Calculated properties

gas-phase ligand exchange Rh(hfac)(CO)2 + SiH(CH3)3 → RhH(CO)2 + Si(CH3)3(OC(CF3)(CHC(CF3)(O))), hfac: hexafluoroacetylacetonate by transition-state theory with Eckart tunneling on ωB97M-V//ωB97X-D3(BJ) (remark: not checked against measurements) => log10 of the reaction efficiency k/k_coll at 100 °C in the high-pressure limit -18.5, log10 of the reaction efficiency k/k_coll at 200 °C in the high-pressure limit -15.9, log10 of the reaction efficiency k/k_coll at 300 °C in the high-pressure limit -14.2, log10 of the reaction efficiency k/k_coll at 400 °C in the high-pressure limit -13.0